{"compound": "monoclinic K3VO3S", "space_group": "P21/m, No. 11", "method": "r²SCAN", "calculated Eg [eV]": 3.41}
{"compound": "FeCo3", "space_group": "Fm-3m", "method": "r²SCAN", "calculated Eg [eV]": 0.00}
{"compound": "Li2V(PO4)F2", "space_group": "P1", "method": "r²SCAN+U", "calculated Eg [eV]": 1.53}
{"compound": "zinc-blende AlP", "space_group": "F-43m", "method": "an optimally tuned hybrid", "calculated Eg [eV]": 2.58, "experiment": "band gap 2.43 eV (zincblende, 300 K, indirect)"}